DFT results

cubic Fe4HfIn in F-43m
functional: r²SCAN
distance between nearest iron atoms: 2.46 Å
Hf–Fe nearest-neighbor distance: 2.91 Å
Fe–In nearest-neighbor distance: 2.92 Å

orthorhombic BaBi2CaMg in Cmc2_1
functional: r2SCAN+rVV10
Mg–Bi nearest-neighbor distance: 2.90 Å
Ca–Bi nearest-neighbor distance: 3.24 Å
Ba–Bi nearest-neighbor distance: 3.55 Å

monoclinic CdHg2K2Te4 in C2/m
functional: r2SCAN+rVV10
Hg–Te nearest-neighbor distance: 2.78 Å
Cd–Te nearest-neighbor distance: 2.98 Å
K–Te nearest-neighbor distance: 3.58 Å

Rb5GaCl6 in C2/m
functional: r2SCAN+rVV10
Ga–Cl nearest-neighbor distance: 3.11 Å
Rb–Cl nearest-neighbor distance: 3.22 Å

monoclinic Au3Ba6Br2I in C2/m
functional: r2SCAN+rVV10
Ba–Au nearest-neighbor distance: 3.20 Å
Ba–Br nearest-neighbor distance: 3.53 Å
Ba–I nearest-neighbor distance: 3.61 Å

trigonal Cl6ErMgNa in P-31c
functional: r2SCAN+rVV10
Mg–Cl nearest-neighbor distance: 2.50 Å
Er–Cl nearest-neighbor distance: 2.61 Å
Na–Cl nearest-neighbor distance: 2.80 Å

C20H12MnN2O4 in C2/c
functional: r2SCAN+rVV10
H–C nearest-neighbor distance: 1.08 Å
C–O nearest-neighbor distance: 1.26 Å
N–C nearest-neighbor distance: 1.33 Å
distance between nearest carbon atoms: 1.36 Å
Mn–O nearest-neighbor distance: 2.09 Å

tetragonal AcLaO8Pa2 in I-4m2
functional: r²SCAN
Pa–O nearest-neighbor distance: 2.32 Å
La–O nearest-neighbor distance: 2.49 Å
Ac–O nearest-neighbor distance: 2.52 Å

monoclinic Al8CrGa2 in C2/m
functional: r²SCAN
distance between nearest aluminum atoms: 2.73 Å
Cr–Al nearest-neighbor distance: 2.74 Å
Ga–Al nearest-neighbor distance: 2.74 Å

tetragonal Ge2Rh2Th in I4/mmm
functional: r²SCAN
Rh–Ge nearest-neighbor distance: 2.47 Å
Th–Ge nearest-neighbor distance: 3.21 Å

monoclinic B2BaH2O5 in P2/c
functional: r²SCAN
H–O nearest-neighbor distance: 0.97 Å
B–O nearest-neighbor distance: 1.44 Å
Ba–O nearest-neighbor distance: 2.73 Å

trigonal Al2O8RaSi2 in P-3
functional: r²SCAN
Si–O nearest-neighbor distance: 1.59 Å
Al–O nearest-neighbor distance: 1.70 Å
Ra–O nearest-neighbor distance: 2.93 Å